Calculated properties

rev-vdW-DF2 predicts that the reaction Ti(N(CH3)2)4* → Ti(CH3NCH2)(N(CH3)2)3* + H* on Si/Ti-terminated Ti5Si3(0001) (remark: this method missed its lab check; the program warned about an electronic state) has a forward activation barrier from the adsorbed reactant of 0.59 eV and an energy of the activated complex relative to the reactant in the gas phase of -2.69 eV.
LAK on r²SCAN geometries predicts that a Zn atom (bonded to 4 O; 3.78 Å from the defect) at an O vacancy with one H 2.6 Å away (charge +1; as H on metal; the missing O was bonded to 1 In and 3 Zn; the metals nearest to the vacant site are Zn at 2.4 Å, Zn at 2.6 Å, Zn at 2.7 Å, In at 2.9 Å and Zn at 3.1 Å) in amorphous InZnO_x (In/Zn = 1/5) (remark: such values missed their lab check; a learned potential made the glass; includes a lasting rearrangement of the glass; the sign means little, as η is near 1) has a ⁶⁷Zn quadrupole coupling C_Q (eQV_zz/h) of -26.2 MHz.
r²SCAN gives oxygen interstitial defect in a-Ga-Zn-O, Ga/Zn = 5/1 (averaged across sites) (remark: a learned potential made the glass; not checked against measurements; it may sooner change its charge at most sites; a lower hop is often missed) a lowest single-hop barrier (charge 0, the O-O bond passes to another pair of O) of 1.03 eV.
r²SCAN with semicore states gives an O atom (bonded to 1 In and 3 Zn at 1.95 to 2.15 Å) in amorphous InZnO_x (In/Zn = 1/2) (quenched, defect-free, sample ID 7) (remark: such values missed their lab check; a learned potential made the glass; the sign means little, as η is near 1) a ¹⁷O C_Q of 1.89 MHz.
PBEsol on r²SCAN geometries predicts that interstitial magnesium diffusion in hexagonal TiB2 (P6/mmm, hexagonal) (remark: not checked against measurements) has a barrier to migration parallel to the (001) plane of 0.62 eV, a migration barrier in all three dimensions of 1.36 eV, an energy of the true interstitial relative to the lowest-energy configuration, in which it occupies a host site of 0.12 eV and a migration barrier for purely interstitial diffusion, without occupying a host lattice site of 0.51 eV.
ωB97M-V//r²SCAN+rVV10 gives SiMe3Cl adsorbed on GaAs(110), with one OH on each top Ga and one H on each top As (coverage 0.74 per nm², reacted: split into SiC3H9 (on O) and Cl (on Ga), 1 Si-Cl bond opened) (remark: not checked against measurements; the surface is metastable, as it has a lower form; other products may be lower) an energy change on reactive adsorption of the gas-phase molecule (negative if exothermic) of -1.53 eV.
r²SCAN-D4/SMD//B3LYP-D4 with no outer waters gives the aqueous half-reaction [MoO3F(H2O)]⁻ + H2O + H⁺ + e⁻ → [MoOF(OH)3(H2O)]⁻ (remark: the same calculation in ωB97M-V/SMD missed its lab check; the method's mean absolute error on like measurements is 0.26 V) a standard potential E° vs. SHE of -0.39 V.
PBEsol ΔSCF on HSE06 geometries gives an N atom (bonded to 1 Al at 1.90 Å and 3 Ga at 1.95 to 2.00 Å; 3.1 Å from the defect's centre; 6.1 Å into the Al0.25Ga0.75N from the interface at the Ga face (0001) of GaN) at an N vacancy (charge 0; spin moment 1 μB; 6.1 Å into the Al0.25Ga0.75N from the interface at the Ga face (0001) of GaN) in a stack of pseudomorphic Al0.25Ga0.75N on GaN(0001) (remark: atoms' shifts narrowly missed their lab check; one small model of the interface; the alloy is an ordered stand-in) a N 1s initial-state shift referenced to the same atom without the defect of 0.15 eV and a screening part of the defect-induced N 1s core-level shift (same atom, with vs. without the defect) of -0.16 eV.
GGA-PBEsol predicts that the NbOI2 monolayer (NbOI2 structure type) (with -1% biaxial strain applied, after relaxing an initially polar structure) (remark: not checked against measurements; it has no polar well) has a cell length along the metal-oxygen chain axis of 3.821 Å, a lattice constant along the halogen-bridged axis of 7.392 Å, a vertical distance between the topmost and bottommost atoms of 4.57 Å, a metal-metal distance alternation across the halogen bridges, long minus short of 1.229 Å, an in-plane 2D stress along the metal–oxygen chain direction (positive = tensile) of -2.35 N/m and a 2D stress along the halogen-bridging direction, tension positive of -0.72 N/m.
optB88-vdW on rev-vdW-DF2 geometries gives an ordered monolayer of the alcohol C4H10O (R-OH → RO* + H*, R = butyl, H* on a surface anion) on unfunctionalized RuO2(110) (surface density 2.55 molecules per nm², 1 in each cell) (remark: this kind of calculation missed its lab check; r2SCAN+rVV10's magnetism here may be an artefact; such changes were mostly too negative; noisy by about 0.05 eV; without spin, though the layer may be magnetic) a ΔWF upon coating of -0.94 eV.
RPBE predicts that Hf diffusion along the Σ7 (21-30)[0001] symmetric tilt grain boundary in hcp Ru (remark: the same calculation in r2SCAN missed its lab check) has an energy change on segregation from the lowest-energy site in bulk Ru (negative if energetically favourable) of -1.86 eV.
RPBE//r²SCAN+rVV10 gives β-phase Si3N4(10-10) with 4.5 NH2 and 4.5 NH per nm² and 3.0 HCl per nm² adsorbed on it (1.32 nm² surface cell) an E_vac(modified) − E_vac(unmodified), each relative to the potential deep in the slab of 1.45 eV.
RPBE ΔSCF on r²SCAN+rVV10 geometries predicts that a Cl atom (bonded to 3 Rh of the surface) of reacted NbCl5 (split into Cl4Nb (on Rh) and Cl (on Rh)) on clean Rh(111) surface (surface concentration Γ = 1.01 nm⁻²) (remark: not checked against measurements; other products may be lower) has a ΔE_B(Cl 2p3/2) + Φ(adsorbate-free surface), relative to the average over 5 Cl bonded to Nb in gaseous NbCl5 of -2.09 eV.
rev-vdW-DF2//r²SCAN+rVV10 gives the reaction O-H* + O-AlMe(OiPr)* → (O)2Al(OiPr)* + CH4 (later ligand exchange; following O-H* + AlMe2(OiPr) → O-AlMe(OiPr)* + CH4; the grafted Al is bonded to one O and one OH of the surface) on hydroxylated monoclinic HfO2(-111), with 2.3 terminal OH and 2.3 bridging OH per nm² (1.31 nm² cell) (remark: not checked against measurements) an E_rxn to fully separated products of 0.83 eV, a pre-desorption reaction energy (to adsorbed products) of 0.67 eV and a desorption energy of the volatile product of 0.16 eV.
harmonic transition-state theory on r²SCAN+rVV10//rev-vdW-DF2 predicts that Ir(acac)(CO)2(a) → Ir(acac)(CO)(a) + CO(a) over Ir(111) carrying a preadsorbed Zn layer of 15.5 per nm² (1.61 nm² cell, acac: acetylacetonate) (remark: the same calculation in rev-vdW-DF2 missed its lab check on clean surfaces' barriers; may be too fast, as any rise to the separated fragments isn't counted) has a log10 of the forward rate constant in s⁻¹ at 200 °C of 2.9, a log10 of the forward rate constant in s⁻¹ at 300 °C of 4.7, a log10 of the forward rate constant in s⁻¹ at 400 °C of 6.0 and a common logarithm of the reaction probability per molecule striking the surface from the gas at 300 °C of -3.5.
r²SCAN gives Ta segregated to the coincidence interface between Cu(111) and C-terminated 3C-SiC(-1-1-1) (areal solute density 1/0.72 nm⁻², commensurate 13:9 surface cells, θ = 13.9°, ε(SiC) = -1.4%, -1.4%) (remark: not checked against measurements; an idealized interface, with no sites tried inside the SiC; includes a transfer of charge that parted faces wouldn't have) a ΔE_seg^s, bulk Cu substitutional site → SiC fracture surface (negative if segregation is favored) of -2.42 eV.
r²SCAN+rVV10 predicts that the reaction Si-O + H2S → Si-SH + H-O of one molecule with one Si-O bond in amorphous Si36F8O68 representing fluorosilicate glass (SiOF) with 7 at.% F (product structure from scission of a representative 1.62 Å bond in a 142° Si–O–Si bridge, target Si originally bound to 4 O, departing O to 2 Si) (remark: the glass is a bond-switching model) has a d(Si–O) between the attacked and leaving atoms of 3.29 Å, a Si–S_mol distance at the attacked Si of 2.11 Å, a distance between the S of the molecule and the transferred H of 2.21 Å and an internuclear distance r from the migrating H to the leaving-group O of 0.97 Å.
G0W0@ωB97X-D3(BJ)//ωB97X-D3(BJ) predicts that gaseous Ru(NMe2) (name: (dimethylamido)ruthenium) (remark: not checked against measurements) has a binding energy of occupied level 7 counted down from the HOMO, degenerate levels counted once of 9.8 eV, a binding energy of occupied level 8 counted down from the HOMO, degenerate levels counted once of 11.0 eV, a binding energy of occupied level 9 counted down from the HOMO, degenerate levels counted once of 11.6 eV, a binding energy of occupied level 10 counted down from the HOMO, degenerate levels counted once of 12.7 eV, a binding energy of occupied level 11 counted down from the HOMO, degenerate levels counted once of 13.4 eV and a binding energy of occupied level 12 counted down from the HOMO, degenerate levels counted once of 14.6 eV.
r²SCAN predicts that an O atom (bonded to 2 In and 2 Zn; to 1 In and 3 Zn without the defect; 2.34 Å from the defect) at an O vacancy (charge +2; the missing O was bonded to 2 In and 2 Zn; nearest metals Zn at 2.1 Å, In at 2.2 Å, In at 2.3 Å, Zn at 2.5 Å and Ga at 2.7 Å) in a-InGaZnO4 (cooling rate 3 K/ps) (remark: such values missed their lab check; a learned potential made the glass; includes a lasting rearrangement of the glass) has a ¹⁷O C_Q of 1.87 MHz and an asymmetry η_Q of the quadrupole coupling tensor of 0.78.
r²SCAN+rVV10 gives the reaction Ge-Se + HCl → Ge-Cl + H-Se of one molecule with one Ge-Se bond in a-GeSe (at one 2.4 Å bond picked as typical, with the attacked Ge bonded to 2 Se and 2 Ge, and the leaving Se to 2 Ge at an angle of 96° to the bond, in the product) (remark: a learned potential made the glass; the attacked bond doesn't fully break) a d(Ge–Se) between the attacked and leaving atoms of 2.73 Å, a Ge–Cl_mol distance at the attacked Ge of 2.41 Å, a distance between the Cl of the molecule and the transferred H of 4.35 Å and an internuclear distance r from the migrating H to the leaving-group Se of 1.48 Å.
HSE gives the La_Al–Zr_Al center in α-Al2O3 (R-3c, rhombohedral) (charge -1, spin 1, about C1 symmetry, nucleus: Zr with 6 O at 2.08 to 2.24 Å, part of the defect and with the most spin) (remark: hardly checked against measurements for such a metal; much of the isotropic part may be the PAW potential's error; the isotropic part is numerically unsure by about 3 MHz; the orbital term is left out, and may be large; the isotropic part lacks core polarization) an A(⁹¹Zr) principal value (smallest in magnitude) of 28.9 MHz, an intermediate-magnitude principal value of the ⁹¹Zr hyperfine tensor of 63.5 MHz and a ⁹¹Zr principal hyperfine coupling constant of largest magnitude of 68.4 MHz.
r²SCAN predicts that a near-interface Si vacancy in HfO2/Si(001) (8.5 Å into the Si from interface 2, the lower (001) face of Si against HfO2, at a site bonded to 4 Si) (remark: one site in one model; shallow levels aren't counted; a nearby site is lower; a lower state of another sort isn't counted) has an equilibrium trap charge state with E_F at E_v of Si of 1 e and a q at E_F = E_CBM of Si of -1 e.
HSE predicts that the Ge_La–N_O center in hexagonal La2O3 (charge +1, spin 1/2, on the O site with 4 La at a mean 2.39 Å, about C1 symmetry, nucleus: La with 6 O at 2.33 to 2.64 Å and 1 N at 3.26 Å, 3.26 Å from the atom with the most spin) (remark: this charge is never the stable one; the isotropic part lacks core polarization) has a smallest-magnitude principal value of the ¹³⁹La hyperfine tensor of -3.84 MHz, a middle eigenvalue of the ¹³⁹La hyperfine interaction tensor (ordered by absolute value) of -6.42 MHz and a lanthanum-139 principal hyperfine constant A_zz (largest in magnitude) of -6.55 MHz.
HSE06 ΔSCF gives an Al atom (bonded to 3 N at 1.87 to 1.89 Å and 1 S at 2.24 Å; bonded to the added S; 1.7 Å into the Al0.25Ga0.75N from the interface at the N face (000-1) of Al0.25Ga0.75N) at an N dangling bond (backed by two Ga and one Al) with S in place of the N (charge 0; 0.6 Å into the Al0.25Ga0.75N from the interface at the N face (000-1) of Al0.25Ga0.75N) in a stack of Al2O3 on Al0.25Ga0.75N(0001) (remark: atoms' shifts narrowly missed their lab check; one small model of the interface; the glass has partly ordered; the frozen core made Al's shifts 12% off in test molecules) a defect-induced shift in the Al 2p binding energy of the same atom of 0.04 eV.